* Mg2Au3Cu (Cmmm): DFT (PBEsol) (remark: without LO-TO splitting) top zone-centre optical mode 293 cm-1
* HfTiTa2Ge2 (I4mm): DFT (PBEsol) (remark: without LO-TO splitting) top zone-centre optical mode 254 cm-1
* Ag2WSe4 (I-42m): rVV10 (remark: without LO-TO splitting) top zone-centre optical mode 269 cm-1
* YZr5In6 (Immm): SevenNet-l3i5 (machine-learned potential) (remark: without LO-TO splitting) top zone-centre optical mode 166 cm-1
* ScTiNi (P-62m): SevenNet-0 (machine-learned potential) (remark: without LO-TO splitting) top zone-centre optical mode 228 cm-1
* Mg6PtAg2 (P-3m1): DFT (PBEsol) (remark: without LO-TO splitting) top zone-centre optical mode 290 cm-1
* SrTiF6 (R-3m): DFT (PBEsol) (remark: without LO-TO splitting) top zone-centre optical mode 619 cm-1
* TiNb2Ru6Al3 (Immm): DFT (PBEsol) (remark: without LO-TO splitting) top zone-centre optical mode 344 cm-1
* AlB2P2As (C2): DFT (PBEsol) (remark: without LO-TO splitting) top zone-centre optical mode 701 cm-1
* Y2NiGe (P2_1/m): PET-OMat-S (machine-learned potential) (remark: without LO-TO splitting) top zone-centre optical mode 185 cm-1
* MgAu7Al2 (I4/mmm): DFT (PBEsol) (remark: without LO-TO splitting) top zone-centre optical mode 300 cm-1
* Sc2CoAl3 (P63/mmc): MACE-MPA-0 (machine-learned potential) (remark: without LO-TO splitting) top zone-centre optical mode 427 cm-1
* AgTeSe4 (P2/c): PET-OMAD-S (machine-learned potential) (remark: doubtful: it relaxed to a cell whose proportions differ from the given one's by over 8%; without LO-TO splitting) top zone-centre optical mode 235 cm-1
* Ag5Cu2 (C2/m): DFT (PBEsol) (remark: without LO-TO splitting) top zone-centre optical mode 218 cm-1
* LaRh6In5 (Cmmm): DFT (PBEsol) (remark: without LO-TO splitting) top zone-centre optical mode 197 cm-1
* IrPd2Sn4 (R-3m): DFT (PBEsol) (remark: without LO-TO splitting) top zone-centre optical mode 183 cm-1
* CaMgSbI (R-3m): rVV10 (remark: without LO-TO splitting) top zone-centre optical mode 248 cm-1
* Y4ScAg5 (P4/mmm): PET-OMAD-S (machine-learned potential) (remark: without LO-TO splitting) top zone-centre optical mode 187 cm-1
* Ag4Zn3 (I4/mmm): PET-MAD-S 1.6 (machine-learned potential) (remark: without LO-TO splitting) top zone-centre optical mode 163 cm-1
* Sc6Ga2N (Fm-3m): DFT (PBEsol) (remark: without LO-TO splitting) top zone-centre optical mode 525 cm-1
* Ga4AlN2As3 (R3m): DFT (PBEsol) (remark: without LO-TO splitting) top zone-centre optical mode 605 cm-1
* PtIn5 (I4/mcm): PET-OMat-S (machine-learned potential) (remark: without LO-TO splitting) top zone-centre optical mode 161 cm-1
* MgAgZn2 (I-4m2): DFT (PBEsol) (remark: without LO-TO splitting) top zone-centre optical mode 260 cm-1
* Ba2AgCu (R3m): DFT (PBEsol) (remark: without LO-TO splitting) top zone-centre optical mode 152 cm-1
* Rb2CdSbH (P2_1/m): DFT (PBEsol) (remark: without LO-TO splitting) top zone-centre optical mode 1243 cm-1
* ZnGaBi (F-43m): SevenNet-0 (machine-learned potential) (remark: without LO-TO splitting) top zone-centre optical mode 111 cm-1
* MgSc4PdCu2 (R-3m): PET-OMAD-S (machine-learned potential) (remark: without LO-TO splitting) top zone-centre optical mode 301 cm-1
* Li6NCl3 (P-3m1): DFT (PBEsol) (remark: without LO-TO splitting) top zone-centre optical mode 670 cm-1
* MoPt8 (I4/mmm): MEAM (force field) (remark: without LO-TO splitting) top zone-centre optical mode 186 cm-1
* LaCuIn3 (I4mm): DFT (PBEsol) (remark: without LO-TO splitting) top zone-centre optical mode 222 cm-1
* La3Pd2Au3 (Cmcm): DFT (PBEsol) (remark: without LO-TO splitting) top zone-centre optical mode 155 cm-1
* LaZn2As2 (P-3m1): SevenNet-0 (machine-learned potential) (remark: without LO-TO splitting) top zone-centre optical mode 181 cm-1